Computed values

Formula & Case & Theory & Result \\
\hline
nonpolar orthorhombic Pbcn polymorph of Hf0.5Zr0.5O2 at an Sc cation fraction of 6.25% and a compensating O-vacancy site fraction of 1.56% & epitaxially strained to the (001) plane of the polar phase at -2% biaxial strain, in its own lowest-energy orientation, single Hf15Zr15Sc2O63 SQS & r2SCAN+rVV10 & ECN of Sc 5.4; mean bond length of scandium atoms 2.069 Å; ECN of Hf 5.7; mean bond length of hafnium atoms 2.068 Å; ECN of Zr 5.7; mean bond length of zirconium atoms 2.088 Å \\
polar o-ZrO2 with 6.25% of the cations replaced by Sc and 1.56% of the O sites left vacant as compensation & (111) film, biaxial strain ε = -3%, one quasi-random cation arrangement in a Zr30Sc2O63 cell & r2SCAN+rVV10 & ECN of Sc 6.3; mean bond length of scandium atoms 2.117 Å; ECN of Zr 6.7; mean bond length of zirconium atoms 2.121 Å; ECN of O 3.4; mean bond length of oxygen atoms 2.120 Å \\